crystal  system  method  distance of closest approach between In and Mo atoms [Å]  deformation energy of the sheet [eV]
one In atom on free-standing monolayer 1H-MoS2 with O in place of one S of the upper face  at the transition state for passing through  r2SCAN+rVV10  2.44  7.64